Formula & Symmetry & Method & λ$_{dip}$ (reflectance) [nm] & Reflectance at the dip [%] \\
\hline
MgPdAgGe & F$\bar{4}$3m & DFT-r2SCAN & 710 & 35 \\
Nb12Ga3Ge & Pmmm & DFT-r2SCAN & 470 & 52 \\